Calculated properties

Calculations on a Ga atom (bonded to 4 O; 3.24 Å from the defect) at an O vacancy with one H 4.2 Å away (charge -1; as H on metal; the missing O was bonded to 2 In, 1 Ga and 1 Zn; the metals nearest to the vacant site are In at 1.6 Å, In at 2.0 Å, Zn at 2.2 Å, Ga at 3.3 Å and Ga at 3.4 Å) in amorphous InGaZnO4 with r²SCAN (remark: such values missed their lab check; a learned potential made the glass; metals trap two of the electrons, and in HSE06 such forms are almost never as stable as charge +1) yield a quadrupole coupling C_Q of ⁷¹Ga of 25.0 MHz and a field-gradient asymmetry η of 0.28. Calculations on a Ga atom (bonded to 4 O; 3.54 Å from the defect) at interstitial H (charge -1; as H on metal; nearest metals Zn at 1.7 Å, Zn at 1.7 Å, Ga at 2.6 Å, Ga at 3.0 Å and Zn at 3.4 Å) in gallium zinc oxide (amorphous, 1 Ga per 1 Zn) with HSE06 on r²SCAN geometries (remark: such values missed their lab check; a learned potential made the glass; the structure isn't a minimum in HSE06; usually not the lowest form at this charge) yield a quadrupole coupling C_Q of ⁷¹Ga of 17.1 MHz. Calculations on a Ga atom (bonded to 5 O at 1.86 to 2.03 Å) in amorphous In-Ga-Zn oxide (In:Ga:Zn = 1:2:1) (defect-free, quenched sample 7) with r²SCAN (remark: such values missed their lab check; a learned potential made the glass) yield a quadrupole coupling C_Q of ⁷¹Ga of -15.0 MHz and a field-gradient asymmetry η of 0.13. With r²SCAN, we obtain for a Ga atom (bonded to 5 O; 3.25 Å from the defect) at interstitial H (charge -1; as a hydroxyl; nearest metals Ga at 2.2 Å, Ga at 2.3 Å, In at 2.7 Å, Ga at 3.3 Å and Ga at 3.6 Å) in indium gallium oxide (amorphous, 1 In per 5 Ga) (remark: such values missed their lab check; a learned potential made the glass; the structure isn't a minimum in HSE06; it may ionize in a larger cell; metals trap two of the electrons, and in HSE06 such forms are almost never as stable as charge +1) a quadrupole coupling C_Q of ⁷¹Ga of 15.2 MHz and a field-gradient asymmetry η of 0.54. Calculations on a Ga atom (bonded to 4 O; 3.69 Å from the defect) at interstitial H (charge -1; as H on metal; nearest metals In at 1.9 Å, In at 2.0 Å, In at 2.3 Å, Ga at 3.2 Å and In at 3.3 Å) in indium gallium oxide (amorphous, 2 In per 1 Ga) with LAK on r²SCAN geometries (remark: such values missed their lab check; a learned potential made the glass; usually not the lowest form at this charge; the sign means little, as η is near 1) yield a quadrupole coupling C_Q of ⁷¹Ga of -15.6 MHz. With LAK on r²SCAN geometries, we obtain for a Ga atom (bonded to 4 O; 2.55 Å from the defect) at interstitial H (charge -1; as a hydroxyl; nearest metals Ga at 2.5 Å, In at 2.6 Å, In at 2.6 Å, Ga at 2.6 Å and In at 3.1 Å) in amorphous In-Ga-Zn oxide (In:Ga:Zn = 3:1:1) (remark: such values missed their lab check; a learned potential made the glass; metals trap two of the electrons, and in HSE06 such forms are almost never as stable as charge +1; the sign means little, as η is near 1) a quadrupole coupling C_Q of ⁷¹Ga of -14.0 MHz. With HSE06 on r²SCAN geometries, we obtain for a Ga atom (bonded to 4 O at 1.80 to 1.87 Å) (the lower in coupling of 2 such) in indium gallium oxide (amorphous, 1 In per 2 Ga) (melt-quench model no. 8, without defects) (remark: such values missed their lab check; a learned potential made the glass) a quadrupole coupling C_Q of ⁷¹Ga of 13.9 MHz. With LAK on r²SCAN geometries, we obtain for a Ga atom (with a share of the trapped electrons; neighbours O at 1.84, 1.88 and 1.94 Å; nearest metal In at 2.90 Å; 1.72 Å from the defect) at an O vacancy (charge 0; the missing O was bonded to 3 In and 1 Ga; nearest metals Ga at 1.7 Å, In at 1.9 Å, In at 2.4 Å, In at 2.9 Å and In at 3.5 Å) in non-crystalline In–Ga–Zn oxide with [In]:[Ga]:[Zn] = 10:1:1 (remark: such values missed their lab check; a learned potential made the glass) a quadrupole coupling C_Q of ⁷¹Ga of 13.4 MHz and a field-gradient asymmetry η of 0.53. With r²SCAN, we obtain for a Ga atom (bonded to 4 O; 3.02 Å from the defect) at an O vacancy holding one H (charge +1; as H on metal; the missing O was bonded to 3 Ga; nearest metals Ga at 1.7 Å, Ga at 2.1 Å, Ga at 3.0 Å, Ga at 3.0 Å and Zn at 3.1 Å) in gallium zinc oxide (amorphous, 2 Ga per 1 Zn) (remark: such values missed their lab check; a learned potential made the glass) a quadrupole coupling C_Q of ⁷¹Ga of -13.7 MHz and a field-gradient asymmetry η of 0.18. With r²SCAN, we obtain for a Ga atom (bonded to 4 O; 3.81 Å from the defect) at an O vacancy holding one H (charge -1; as H on metal; the missing O was bonded to 1 In and 2 Ga; nearest metals Ga at 1.7 Å, In at 2.0 Å, Ga at 3.0 Å, Ga at 3.5 Å and Ga at 3.5 Å) in amorphous In-Ga oxide (In:Ga = 1:1) (remark: such values missed their lab check; a learned potential made the glass; it may ionize in a larger cell; metals trap two of the electrons, and in HSE06 such forms are almost never as stable as charge +1; includes a lasting rearrangement of the glass) a quadrupole coupling C_Q of ⁷¹Ga of -22.7 MHz and a field-gradient asymmetry η of 0.65. With HSE06 on r²SCAN geometries, we obtain for a Ga atom (bonded to 4 O; 3.44 Å from the defect) at interstitial H (charge -1; as a hydroxyl; nearest metals Ga at 2.4 Å, Ga at 2.6 Å, Zn at 2.7 Å, Ga at 3.0 Å and Ga at 3.2 Å) in gallium zinc oxide (amorphous, 5 Ga per 1 Zn) (remark: such values missed their lab check; a learned potential made the glass; metals trap two of the electrons; includes a lasting rearrangement of the glass) a quadrupole coupling C_Q of ⁷¹Ga of -18.9 MHz. Calculations on a Ga atom (bonded to 5 O; 3.75 Å from the defect) at interstitial H (charge -1; as H on metal; nearest metals Ga at 1.5 Å, In at 2.3 Å, Ga at 3.4 Å, Ga at 3.7 Å and Zn at 3.8 Å) in amorphous In-Ga-Zn oxide (In:Ga:Zn = 3:2:1) with r²SCAN (remark: such values missed their lab check; a learned potential made the glass; usually not the lowest form at this charge; includes a lasting rearrangement of the glass) yield a quadrupole coupling C_Q of ⁷¹Ga of 13.4 MHz and a field-gradient asymmetry η of 0.82.